Simulation summary

At the r²SCAN level, Nb2W3 (R-3m) shows a DOS near E_F (about ±0.2 eV) of 0.486 states/eV per atom.